Simulation summary

| Compound | Symmetry | Case | Method | Remark | Result |
|---|---|---|---|---|---|
| monoclinic Ga₂O₃ | - | defect pair of Ti incorporated on the Ga sublattice and Li incorporated on the Ga sublattice, ground-state structure at each charge state q | hybrid DFT (HSE06) | the supercell may bias an open shell's anisotropy; not checked against measurements | algebraically smallest eigenvalue of Pij, the elastic dipole tensor, in the 0 charge state (positive if the crystal expands) 0.9 eV; intermediate eigenvalue of the elastic dipole tensor in charge state 0 (positive for lattice expansion) 2.2 eV; elastic dipole tensor, max. principal value (q = 0, > 0 for expansion) 5.4 eV |
| hexagonal La₂O₃ | P3̄m1, #164 | defect pair of an O monovacancy and F incorporated on the O sublattice, charge -3, spin 1, on the O site with 6 La at a mean 2.73 Å and the O site with 4 La at a mean 2.39 Å, about C1 symmetry, nucleus: O with 4 La at 2.36 to 2.45 Å, 5.97 Å from the atom with the most spin | PBEsol on HSE06 geometries | the ground state is unsure | isotropic hyperfine interaction with the oxygen-17 nucleus -2.78 MHz; ¹⁷O anisotropic hfi parameter (A∥ − a)/2 -0.28 MHz; spin density integrated over the atom's Voronoi cell 0.006 electrons |
| α-cristobalite SiO₂(101) slab with single (Q3) silanols at a coverage of 4.9 nm⁻² | - | C atom (bonded to 3 H and C; one of 9 alike) of intact adsorbed Al(tBu)3, adsorbed at an areal density of 0.61/nm² | r²SCAN on r²SCAN+rVV10 geometries | - | Bader atomic charge q(C) in the electronic ground state -0.05 e; Q_Bader of C (final state, incl. core-hole charge) -1.13 e; core-hole-induced increase in the adsorbate's Bader electron count (overestimates CT) 0.05; spread of the C 1s initial-state shifts across like atoms (highest minus lowest) 0.42 eV |
| SiH₂I₂(ads) → SiH₂I(ads) + I(ads) over I-precovered (5.1 per nm²) Co/Si-terminated CoSi(100) | - | 1.17 nm² surface supercell | rev-vdW-DF2 | this method missed its lab check on clean surfaces' barriers; the layer rearranges into a higher form than its reference, and a lower one may exist; the search may have missed a lower arrangement of the layer; only an estimate, as no saddle converged | ETS − E(separately adsorbed products) 0.44 eV |
| clean monoclinic HfO₂(1̄11) surface | - | one impact of a neutral 50 eV Xe atom, along the surface normal, aiming point 0.1 Å from the uppermost Hf atom, trajectory missing O at the top by 1.69 Å and Hf 0.9 Å below the top by 0.10 Å, 0 K slab, depth d > 0 below the host's highest atom, d < 0 above it | r²SCAN molecular dynamics | one trajectory, not a mean | kinetic energy of the target slab 45.4 fs into the simulation 24.25 eV; kinetic energy of the target slab 81.2 fs into the simulation 27.89 eV; kinetic energy of the target slab 110.9 fs into the simulation 18.47 eV; kinetic energy of the target slab 139.2 fs into the simulation 13.87 eV; kinetic energy of the target slab 167.8 fs into the simulation 12.10 eV; kinetic energy of the target slab 209.6 fs into the simulation 13.91 eV |
| first transition state in the aqueous cleavage of the Si-C bond of Si(OH)2-CH2 in the ring Si(OH)2CH2(SiH2CH2) (a cluster model of SiC or SiCO) by OH⁻ | - | 3 further explicit waters, etchant at 1 mol/L, associative path; at this point: Si-O forms | B3LYP-D4/C-PCM | - | Si–C distance to the leaving group 1.897 Å; imag. freq. (abs. value) 169 cm⁻¹; length of the partially formed Si-O bond 2.328 Å; ∠(incoming group···central atom–leaving group) 87 deg |
| wurtzite GaN | - | defect pair of Mg incorporated on the Ga sublattice and Fe incorporated on the Ga sublattice, charge -1, spin 5/2, about Cs symmetry, nucleus: N with 2 Ga at 1.91 Å, 1 Fe at 1.92 Å and 1 Mg at 2.04 Å, 1.92 Å from the atom with the most spin | r²SCAN on HSE06 geometries | - | ¹⁴N nuclear quadrupole coupling constant -1.44 MHz; spin density integrated over the atom's Voronoi cell 0.236 electrons |
| amorphous In-Ga oxide (In:Ga = 2:1) | - | Ga atom (bonded to 4 O; to 5 O without the defect; 2.11 Å from the defect) at an O vacancy holding two H (charge +2; as one H on metal and a hydroxyl; the missing O was bonded to 1 In and 2 Ga; nearest metals Ga at 2.0 Å, Ga at 2.1 Å, In at 2.4 Å, In at 3.0 Å and Ga at 3.7 Å) | DFT (r2SCAN) | not checked against measurements; a learned potential made the glass; without the cell's charged background, about 0.2 eV higher per unit of positive charge; with the core hole its sign may differ | Ga 1s XPS binding energy shift (initial-state approximation) referenced to the mean of all Ga sites in the defect-free film 0.50 eV; initial-state Ga 1s core-level binding energy shift relative to the same atom in the defect-free structure 0.51 eV |